Calculated properties

LiAlAsCl7 (P6_3mc); r2SCAN meta-GGA; formation energy from the elements: -1.45 eV per atom
Li4Pd5O12 (lithium palladium oxide) (C2/c); PBE0; formation energy from the elements: -0.90 eV per atom
TcSi (technetium silicide) (Pm-3m); r²SCAN+rVV10; formation energy from the elements: -0.44 eV per atom
V5Ir3 intermetallic (P-4m2); r2SCAN meta-GGA; formation energy from the elements: -0.55 eV per atom
Sm2O2Te (I4/mmm); DFT (PBE); formation energy from the elements: -2.89 eV per atom
NiAs-type molybdenum mononitride; DFT-LDA; formation energy from the elements: -0.81 eV per atom; vs experiment: MoN (phase not stated): formation enthalpy -17 kcal/mol
Li2MgSnSe4 (lithium magnesium tin selenide) (I-42m); r²SCAN+rVV10; formation energy from the elements: -1.08 eV per atom
potassium hexafluorochromate(IV) (I4/mmm); r²SCAN+rVV10; formation energy from the elements: -3.05 eV per atom
WBrCl2 (C2/c); r²SCAN+U+rVV10; formation energy from the elements: -0.85 eV per atom
Cu3SnS4 (I-42m); r2SCAN meta-GGA; formation energy from the elements: -0.44 eV per atom
cupric ferrite (Cm); r2SCAN meta-GGA; formation energy from the elements: -1.36 eV per atom; vs experiment: CuFe2O4 (phase not stated): formation enthalpy -966.5 kJ/mol (298 K)
LiSi2BO6 (C2/c); r²SCAN+rVV10; formation energy from the elements: -2.87 eV per atom
Li3In3Sn2Si (lithium indium tin silicide) (Cc); r2SCAN meta-GGA; formation energy from the elements: -0.26 eV per atom
RhAsTe (Pmn2_1); r2SCAN meta-GGA; formation energy from the elements: -0.54 eV per atom
MnRh2H3 (manganese rhodium hydride) (Cmmm); r2SCAN meta-GGA; formation energy from the elements: -0.17 eV per atom
SrMnN2 (strontium manganese nitride) (I-42d); DFT (PBEsol); formation energy from the elements: -0.63 eV per atom